## gaseous RhH(CO)2, name: dicarbonylhydridorhodium
binary-encounter-Bethe (BEB) theory on G0W0 levels//ωB97X-D3(BJ) results
remark: not checked against measurements
total electron-impact ionization cross section at 8 eV: 0.00361 Å²
total electron-impact ionization cross section at 10 eV: 0.518 Å²
total electron-impact ionization cross section at 12 eV: 1.38 Å²
total electron-impact ionization cross section at 15 eV: 2.73 Å²
total electron-impact ionization cross section at 20 eV: 5.23 Å²
total electron-impact ionization cross section at 30 eV: 9.07 Å²

## vacuum-separated ZrO2 (011) slab containing 6 cation planes and constructed from the non-centrosymmetric orthorhombic structure (space group Pca2_1), polar along c, added OH⁻/H⁺ ion pairs at 1 per 38 Å² cell, anion on the positive face and cation on the negative
r2SCAN+rVV10 results
remark: not checked against measurements; the bare film is only metastable
energy change from the bare film (per pair of charges put on the faces, taking up H2O, negative if favorable): -3.148 eV

## fluorinated alpha-Al2O3(0001), 10.2 F/nm², reaction Al* + 3 F* + CH3CN(g) → Al vacancy + AlF3(CH3CN)(g) at a top Al atom (originally bonded to 3 F and 3 O), rebuilt surface, 1.37 nm² simulation cell
ωB97M-V//r2SCAN+rVV10 results
remark: not checked against measurements; the surface has many rebuilt forms, and lower ones may exist
overall reaction energy per atom removed: 3.26 eV

## Ti–O bond-breaking reaction with two HF in aqueous etching of TiO2, modeled by the Ti(OH)3-OTi(OH)3 cluster, 3 more waters included explicitly, 1 mol dm⁻³ etchant with its components already associated, metal first takes up the new ligand
LC-ωPBE-D3(BJ)/SMD//B3LYP-D4 results
remark: this method missed its lab check; includes the metal's uptake of water; the metal may hold too few waters; forms with a further bridge, which can be much lower, were left out
Gibbs energy of the reactant complex relative to the separated reactants (25 °C): -8.9 kJ/mol
Gibbs energy of the first transition state relative to the separated reactants (Ti-F forms, 25 °C): 2.6 kJ/mol
Gibbs energy of the first intermediate relative to the separated reactants (with the bond whole and a new group other than water on the metal, 25 °C): -45.0 kJ/mol
Gibbs energy of the second transition state relative to the separated reactants (Ti-F forms, 25 °C): -20.5 kJ/mol
Gibbs energy of the second intermediate relative to the separated reactants (with the bond whole and a new group other than water on the metal, 25 °C): -76.4 kJ/mol
Gibbs energy of the third transition state relative to the separated reactants (Ti-O breaks, 25 °C): -38.8 kJ/mol